* CHNH(a) → HCN(a) + H(a) step on the C49-TiSi₂(021) slab terminated by Si (bulk cell with a < c < b): rev-vdW-DF2 TS N···H distance (bond cleavage) 1.35 Å, imaginary frequency of the transition state (magnitude, rigid slab) 1246 cm^-1, q_Bader(ads) at the TS -1.91 e, ZPE correction to the forward barrier -0.20 eV
* splitting of surface-bound MoO₂(NH₂) into surface-bound MoO₂(NH) and one hydrogen adatom on the (001) face of beta-Mo₂N terminated by molybdenum and nitrogen: rev-vdW-DF2 TS N···H distance (bond cleavage) 1.44 Å, imaginary frequency of the transition state (magnitude, rigid slab) 1257 cm^-1, q_Bader(ads) at the TS -1.26 e, ZPE correction to the forward barrier -0.23 eV
* the reaction CNH2* → CNH* + H* on Ni(111): rev-vdW-DF2 TS N···H distance (bond cleavage) 1.44 Å, imaginary frequency of the transition state (magnitude, rigid slab) 1384 cm^-1, q_Bader(ads) at the TS -0.38 e, ZPE correction to the forward barrier -0.19 eV
* the reaction (CH3)2NNH2* → CH3N(CH3)NH* + H* on Hf/N-terminated HfN(100): rev-vdW-DF2 (remark: the program warned about an electronic state; the barrier may be too low, as DFT didn't follow the whole path) TS N···H distance (bond cleavage) 1.39 Å, imaginary frequency of the transition state (magnitude, rigid slab) 942 cm^-1, q_Bader(ads) at the TS -0.23 e, ZPE correction to the forward barrier -0.16 eV
* the reaction N2H4* + Cl* → NH2NH* + HCl* on Ru(0001) precovered with 6.9 Cl per nm², 1.02 nm² cell: rev-vdW-DF2 (remark: the barrier may be too high, as the path starts above the reactants' lowest state) TS N···H distance (bond cleavage) 2.26 Å, TS H···Cl distance (bond formation) 1.30 Å, imaginary frequency of the transition state (magnitude, rigid slab) 268 cm^-1, q_Bader(ads) at the TS -0.17 e, ZPE correction to the forward barrier -0.20 eV
* reaction between surface-bound N₂H₄ and one fluorine adatom to give NH₂NH and HF, both adsorbed, on the N-terminated (101̄1) face of epsilon-phase TaN: rev-vdW-DF2 (remark: a reactant or product has no intact minimum) TS N···H distance (bond cleavage) 2.27 Å, TS H···F distance (bond formation) 0.95 Å, imaginary frequency of the transition state (magnitude, rigid slab) 285 cm^-1, q_Bader(ads) at the TS -0.52 e, ZPE correction to the forward barrier -0.11 eV
* the reaction CH3NH* → CH3N* + H* on Mo(321): rev-vdW-DF2 TS N···H distance (bond cleavage) 1.33 Å, imaginary frequency of the transition state (magnitude, rigid slab) 1108 cm^-1, q_Bader(ads) at the TS -0.80 e, ZPE correction to the forward barrier -0.18 eV
* bond scission in CHNH₂* yielding CHNH* + H* on Si-terminated HfSi(210) (axes chosen so that b < c < a): rev-vdW-DF2 TS N···H distance (bond cleavage) 1.54 Å, imaginary frequency of the transition state (magnitude, rigid slab) 1147 cm^-1, q_Bader(ads) at the TS -1.41 e, ZPE correction to the forward barrier -0.21 eV
* surface step NH₃* + Cl* → NH₂* + HCl* on the Al/Ni-terminated (110) face of NiAl: rev-vdW-DF2 TS N···H distance (bond cleavage) 1.60 Å, TS H···Cl distance (bond formation) 1.44 Å, imaginary frequency of the transition state (magnitude, rigid slab) 311 cm^-1, q_Bader(ads) at the TS -0.79 e, ZPE correction to the forward barrier -0.17 eV
* surface reaction N₂H₄* + Br* ⟶ NH₂NH* + HBr* on the W(110) slab: rev-vdW-DF2 (remark: a lower path, on which other bonds change too, may exist) TS N···H distance (bond cleavage) 1.68 Å, TS H···Br distance (bond formation) 1.56 Å, imaginary frequency of the transition state (magnitude, rigid slab) 362 cm^-1, q_Bader(ads) at the TS -0.54 e, ZPE correction to the forward barrier -0.23 eV
* CH₃NHCCH* → CH₃NCCH* + H* on Al/Co-terminated CoAl(110): rev-vdW-DF2 TS N···H distance (bond cleavage) 1.44 Å, imaginary frequency of the transition state (magnitude, rigid slab) 1311 cm^-1, q_Bader(ads) at the TS -1.15 e, ZPE correction to the forward barrier -0.21 eV
* CHNH₂* dissociation to CHNH* + H* on the (110) face of the γ phase of TiAl, Al-terminated: rev-vdW-DF2 TS N···H distance (bond cleavage) 1.17 Å, imaginary frequency of the transition state (magnitude, rigid slab) 302 cm^-1, q_Bader(ads) at the TS -1.60 e, ZPE correction to the forward barrier -0.11 eV
* loss of one H atom from adsorbed CH₃NH₂ to the surface, forming CH₃NH* and H*, on Al-terminated CuAl₂(001) (θ phase): rev-vdW-DF2 TS N···H distance (bond cleavage) 1.58 Å, imaginary frequency of the transition state (magnitude, rigid slab) 1128 cm^-1, q_Bader(ads) at the TS -1.18 e, ZPE correction to the forward barrier -0.24 eV
* CH₂CNH* → CH₂CN* + H* on the Al-terminated RuAl(100) surface: rev-vdW-DF2 TS N···H distance (bond cleavage) 1.74 Å, imaginary frequency of the transition state (magnitude, rigid slab) 869 cm^-1, q_Bader(ads) at the TS -1.96 e, ZPE correction to the forward barrier -0.21 eV
* CH₂C(CH₂)NH₂* → CH₂C(CH₂)NH* + H* on the Si-terminated CoSi₂(111) surface: rev-vdW-DF2 TS N···H distance (bond cleavage) 1.50 Å, imaginary frequency of the transition state (magnitude, rigid slab) 1173 cm^-1, q_Bader(ads) at the TS -1.03 e, ZPE correction to the forward barrier -0.21 eV
* elementary step NH₃(ads) + I(ads) → NH₂(ads) + HI(ads) on the Al-terminated (110) surface of Al₃Ta: rev-vdW-DF2 TS N···H distance (bond cleavage) 1.71 Å, TS H···I distance (bond formation) 1.75 Å, imaginary frequency of the transition state (magnitude, rigid slab) 367 cm^-1, q_Bader(ads) at the TS -0.86 e, ZPE correction to the forward barrier -0.18 eV
* elementary step NH₃(ads) + I(ads) → NH₂(ads) + HI(ads) on the Si-terminated (111) surface of NiSi₂: rev-vdW-DF2 TS N···H distance (bond cleavage) 2.80 Å, TS H···I distance (bond formation) 1.64 Å, imaginary frequency of the transition state (magnitude, rigid slab) 229 cm^-1, q_Bader(ads) at the TS -0.76 e, ZPE correction to the forward barrier -0.23 eV
* bond scission of adsorbed NH₂N that gives NHN* and H* on copper (111): rev-vdW-DF2 TS N···H distance (bond cleavage) 1.53 Å, imaginary frequency of the transition state (magnitude, rigid slab) 1198 cm^-1, q_Bader(ads) at the TS -0.63 e, ZPE correction to the forward barrier -0.21 eV
* the reaction CH2NH2* → CH2NH* + H* on Si-terminated hexagonal MoSi2(10-11): rev-vdW-DF2 TS N···H distance (bond cleavage) 1.46 Å, imaginary frequency of the transition state (magnitude, rigid slab) 1209 cm^-1, q_Bader(ads) at the TS -1.14 e, ZPE correction to the forward barrier -0.22 eV
* the reaction CH2NH2* → CH2NH* + H* on Si-terminated Mo3Si(110): rev-vdW-DF2 TS N···H distance (bond cleavage) 1.56 Å, imaginary frequency of the transition state (magnitude, rigid slab) 1169 cm^-1, q_Bader(ads) at the TS -0.96 e, ZPE correction to the forward barrier -0.24 eV
* elementary step *Ti(NH₂)I₃ → *Ti(HI)(NH)I₂ on the N/Ti-terminated (100) surface of TiN: rev-vdW-DF2 TS N···H distance (bond cleavage) 2.26 Å, TS I···H distance (bond formation) 1.67 Å, imaginary frequency of the transition state (magnitude, rigid slab) 497 cm^-1, q_Bader(ads) at the TS -0.52 e, ZPE correction to the forward barrier -0.21 eV
* the reaction CH3NH* → CH3N* + H* on Si-terminated tetragonal WSi2(112): rev-vdW-DF2 (remark: the surface itself rearranges) TS N···H distance (bond cleavage) 1.55 Å, imaginary frequency of the transition state (magnitude, rigid slab) 1192 cm^-1, q_Bader(ads) at the TS -1.20 e, ZPE correction to the forward barrier -0.18 eV
* bond scission of adsorbed NH₃ that gives NH₂* and H* on cobalt (0001): rev-vdW-DF2 TS N···H distance (bond cleavage) 1.46 Å, imaginary frequency of the transition state (magnitude, rigid slab) 1121 cm^-1, q_Bader(ads) at the TS -0.19 e, ZPE correction to the forward barrier -0.18 eV
* reaction CH3NH* → CH3N* + H* on Si-terminated ZrSi2(021) (axes c < a < b): rev-vdW-DF2 TS N···H distance (bond cleavage) 1.39 Å, imaginary frequency of the transition state (magnitude, rigid slab) 1319 cm^-1, q_Bader(ads) at the TS -1.11 e, ZPE correction to the forward barrier -0.19 eV